Calculated properties

crystal & symmetry & case & method & remark & substitution energy [eV] \\
\hline
Ti$_2$CN & P4/mmm & Zr$_\text{Ti}$ (next to 4 C and 2 N), 1 in every 16 substituted & r2SCAN & doubtful: it includes the strain energy of another functional's geometry & 0.66 \\
ordered Sn$_{0.2}$Si$_{0.3}$Ge$_{0.5}$ & I$\bar{4}$m2 & Sb$_\text{Si}$ (site 2 of 2), 1 in every 9 substituted & PBEsol & - & 0.61 \\